{"compound": "NbWV2Ge2", "space_group": "No. 99", "method": "HSE06", "near-Fermi-level density of states (DOS, window half-width ≈ 0.2 eV) [states/eV per atom]": 0.524}
{"compound": "TaW7", "space_group": "P4/mmm", "method": "rMGGAC", "remark": "doubtful", "near-Fermi-level density of states (DOS, window half-width ≈ 0.2 eV) [states/eV per atom]": 0.319}
{"compound": "Sc3GaO", "space_group": "No. 47", "method": "rev-vdW-DF2", "near-Fermi-level density of states (DOS, window half-width ≈ 0.2 eV) [states/eV per atom]": 0.558}
{"compound": "CoSc3N", "space_group": "No. 221", "method": "LDA", "near-Fermi-level density of states (DOS, window half-width ≈ 0.2 eV) [states/eV per atom]": 1.249, "maximum local spin moment [μB]": 0.000}
{"compound": "Cu6SnSb", "space_group": "Fm-3m", "system": "on the lattice of Rh6SnSb", "method": "HSE06", "near-Fermi-level density of states (DOS, window half-width ≈ 0.2 eV) [states/eV per atom]": 0.319}
{"compound": "Ti2Ge", "space_group": "No. 139", "method": "r²SCAN", "near-Fermi-level density of states (DOS, window half-width ≈ 0.2 eV) [states/eV per atom]": 0.602, "mean Fermi speed [10⁵ m/s]": 2.336, "Drude plasma energy ħω_p averaged over directions [eV]": 2.528, "in-plane Drude plasma frequency [eV]": 2.161, "c-axis Drude plasma frequency [eV]": 3.137, "directionally averaged resistivity–mean free path product [10⁻¹⁶ Ω m²]": 23.57}
{"compound": "GeTiN2O", "space_group": "No. 107", "system": "lattice fixed to that of HfTiN2O", "method": "AM05", "near-Fermi-level density of states (DOS, window half-width ≈ 0.2 eV) [states/eV per atom]": 0.041}
{"compound": "ordered Ta0.5Nb0.5W3", "space_group": "No. 123", "method": "MS2", "near-Fermi-level density of states (DOS, window half-width ≈ 0.2 eV) [states/eV per atom]": 0.370}
{"compound": "WMoRuNi", "space_group": "No. 47", "method": "r²SCAN", "near-Fermi-level density of states (DOS, window half-width ≈ 0.2 eV) [states/eV per atom]": 0.554, "mean Fermi speed [10⁵ m/s]": 5.226, "Drude plasma energy ħω_p averaged over directions [eV]": 6.103, "directionally averaged resistivity–mean free path product [10⁻¹⁶ Ω m²]": 8.260}
{"compound": "TiPdAl", "space_group": "No. 194", "method": "OFR2", "near-Fermi-level density of states (DOS, window half-width ≈ 0.2 eV) [states/eV per atom]": 0.736}
{"compound": "TiCo2In", "space_group": "No. 225", "method": "MS2", "near-Fermi-level density of states (DOS, window half-width ≈ 0.2 eV) [states/eV per atom]": 0.587, "mean Fermi speed [10⁵ m/s]": 3.120, "spin polarisation of the electronic states near the Fermi level [%]": 1.71, "maximum local spin moment [μB]": 0.908}
{"compound": "La2Au", "space_group": "No. 225", "method": "r2SCAN+SOC", "near-Fermi-level density of states (DOS, window half-width ≈ 0.2 eV) [states/eV per atom]": 1.536}